r2SCAN meta-GGA predicts that the (100) surface of NaBa2ReO6 [Fm-3m] (ending in NaReO4 over O, from the bulk band edges) has an E_vac − E_VBM of 6.94 eV.

r2SCAN meta-GGA predicts that a (1 0 0)-oriented ordered Hg₀.₅Zn₀.₅S surface [No. 115] (terminated by ZnS over HgS, from the bulk band edges) has an E_vac − E_VBM of 5.77 eV.

r2SCAN+rVV10 predicts that a (0 0 1)-oriented surface of caesium thiocyanate (CsSCN) [No. 62] (terminated by S over Cs, from the bulk band edges) has an E_vac − E_VBM of 5.68 eV.

r2SCAN meta-GGA gives the (100) surface of SrSnF6 [Fm-3m] (ending in F over SrSnF4, from the bulk band edges) an E_vac − E_VBM of 10.16 eV.

r2SCAN+rVV10 gives a (0001)-oriented alpha-gallium germanium telluride surface (terminated by Te over Ga, from the bulk band edges) an E_vac − E_VBM of 4.53 eV.

r2SCAN meta-GGA gives a (2 0 1)-oriented Ba₂CuGe₂O₇ surface [No. 113] (terminated by O over O, O, O, Ge, Ge and Ba₂O, from the bulk band edges) an E_vac − E_VBM of 6.25 eV.

HSE06 hybrid DFT gives a (0 0 1)-oriented KY₂CuS₄ surface [No. 63] (terminated by half a layer of KCuS over S, from the bulk band edges) an E_vac − E_VBM of 5.27 eV.

r2SCAN+rVV10 gives a (01-13)-oriented PtP₂O₆F₂ surface [No. 147] (terminated by F over half a layer of O, P, O, O, F, Pt and O, from the bulk band edges) an E_vac − E_VBM of 7.98 eV.

r2SCAN+U predicts that a (10-10)-oriented FePtSbO₆ surface [No. 163] (terminated by half a layer of Fe₂O₄ over PtSbO₄, from the bulk band edges) has an E_vac − E_VBM of 6.50 eV.

HSE06 hybrid DFT predicts that a (0 1 1)-oriented K₂PdS₂ surface [No. 71] (terminated by K over S, from the bulk band edges) has an E_vac − E_VBM of 4.09 eV.

HSE06 hybrid DFT predicts that a (1 1 -2)-oriented Sr₂WO₅ surface [No. 15] (terminated by O over 2 O, 2 O and 2 Sr, from the bulk band edges) has an E_vac − E_VBM of 6.84 eV.

r2SCAN meta-GGA gives a (01-12)-oriented Ba₄HfRu₃O₁₂ surface [No. 166] (terminated by BaO over BaO₂, from the bulk band edges) an E_vac − E_VBM of 3.13 eV.